Computed values

With HSE06, we obtain for a C–P defect pair (C_Ge–P_Ge) in germanium (Ge) (μ_tot(q = 0) = 1 μB, μ_tot(q = -1) = 0 μB) (remark: the pair isn't bound at some charges; such barriers missed their lab check, and real ones can be far lower) a Marcus-theory energy barrier to electron capture, initial charge 0 of 0.01 eV and a Marcus barrier height for hole trapping at the defect with charge -1 of 0.38 eV. Calculations on a N substitutional on O in o-hafnium(IV) oxide (space group Pca2_1) (4-fold Hf-coordinated O site, mean distance 2.18 Å, total magnetic moment 0 μB for q = +5 and 1 μB for q = +4, metastable configuration for q = +4) with HSE06 (remark: it has rearranged away from the named sites; one charge is never the lowest (negative U); an unsure charge correction; the carrier changes its orbital on the way; a lower structure may be missing; such barriers missed their lab check, and real ones can be far lower) yield a Marcus-theory energy barrier to electron capture, initial charge +5 of 0.13 eV, a classical barrier for hole capture at charge state +4 (configuration-coordinate diagram) of 1.62 eV and a Marcus barrier height for hole trapping at the defect with charge +4 of 1.08 eV. With r2SCAN, we obtain for As on Si's site next to a vacancy of Si in 4H-SiC (space group P63mc) (on the quasi-cubic site of Si and the quasi-cubic site of Si, net spin 2 μB at charge -1 and 1 μB at charge -2) (remark: the spin is unsure; such barriers missed their lab check, and real ones can be far lower) a Marcus-theory energy barrier to electron capture, initial charge -1 of 0.12 eV and a Marcus barrier height for hole trapping at the defect with charge -2 of 2.45 eV. With HISS, we obtain for an interstitial H atom in gallium monophosphide (GaP) (spin-polarized, total moment 1 μB at charge state 0 and 0 μB at charge state -1, not the lowest-energy structure but a metastable one at charge state 0) (remark: one charge is never the lowest (negative U); such barriers missed their lab check, and real ones can be far lower) a Marcus barrier height for hole trapping at the defect with charge -1 of 0.06 eV. With DD-r2SCAN, we obtain for a Mo substitutional on Al in aluminium nitride (AlN) (μ_tot(q = +2) = 1 μB, μ_tot(q = +1) = 2 μB) (remark: such barriers missed their lab check, and real ones can be far lower) a Marcus barrier height for hole trapping at the defect with charge +1 of 0.41 eV. Calculations on a Bi–Si defect pair (Bi_Si–Si_i) in elemental silicon (Si) (spin-polarized, total moment 1 μB at charge state +2 and 0 μB at charge state +1, not the lowest-energy structure but a metastable one at charge state +1) with HSE06 (remark: one charge is never the lowest (negative U); it has rearranged away from the named sites; the pair isn't bound at some charges; such barriers missed their lab check, and real ones can be far lower) yield a Marcus barrier height for hole trapping at the defect with charge +1 of 0.05 eV. With HISS, we obtain for Sc on Ti's site in anatase TiO2 (space group I41/amd) (net spin 0 μB at charge +1 and 1 μB at charge 0) (remark: the same atoms are lower as another defect; the spin is unsure; may be a broken-symmetry spin state; the carrier's state changes on the way, so the curve is extrapolated; the carrier changes its orbital on the way; such barriers missed their lab check, and real ones can be far lower) a Marcus-theory energy barrier to electron capture, initial charge +1 of 0.41 eV. With DD-r2SCAN, we obtain for Sn on Zn's site in zinc-blende ZnSe (space group F-43m) (net spin 1 μB at charge +1 and 0 μB at charge 0) (remark: such barriers missed their lab check, and real ones can be far lower) a Marcus-theory energy barrier to electron capture, initial charge +1 of 0.30 eV, a classical barrier for hole capture at charge state 0 (configuration-coordinate diagram) of 1.29 eV and a Marcus barrier height for hole trapping at the defect with charge 0 of 0.88 eV. With r2SCAN, we obtain for S on C's site in C (space group Fd-3m) (net spin 0 μB at charge +2 and 1 μB at charge +1) (remark: such barriers missed their lab check, and real ones can be far lower) a Marcus-theory energy barrier to electron capture, initial charge +2 of 2.33 eV, a classical barrier for hole capture at charge state +1 (configuration-coordinate diagram) of 1.07 eV and a Marcus barrier height for hole trapping at the defect with charge +1 of 1.17 eV. Calculations on a vacancy of In next to interstitial F in bixbyite In2O3 (space group Ia-3) (on the In site with 6 O neighbours at a mean 2.19 Å, net spin 2 μB at charge 0 and 1 μB at charge -1) with HSE06 (remark: the same atoms are lower as another defect; one charge is never the lowest (negative U); from an extrapolated curve; such barriers missed their lab check, and real ones can be far lower) yield a Marcus-theory energy barrier to electron capture, initial charge 0 of 0.15 eV. With HISS, we obtain for F on O's site next to S on O's site in α-quartz SiO2 (space group P3221) (net spin 1 μB at charge 0 and 0 μB at charge -1, in a metastable form at charge 0) (remark: it has rearranged away from the named sites; one charge is never the lowest (negative U); other motions may carry the capture; the carrier moves to other atoms on the way, and a lower barrier may exist; one vibration describes it poorly; such barriers missed their lab check, and real ones can be far lower) a Marcus barrier height for hole trapping at the defect with charge -1 of 0.50 eV. Calculations on a P substitutional on O in zinc monoxide (ZnO) (μ_tot(q = +6) = 1 μB, μ_tot(q = +5) = 0 μB) with HSE06 (remark: it has rearranged away from the named sites; the same atoms are lower as another defect; an unsure charge correction; one vibration describes it poorly; such barriers missed their lab check, and real ones can be far lower) yield a Marcus-theory energy barrier to electron capture, initial charge +6 of 0.47 eV, a classical barrier for hole capture at charge state +5 (configuration-coordinate diagram) of 0.27 eV and a Marcus barrier height for hole trapping at the defect with charge +5 of 0.24 eV.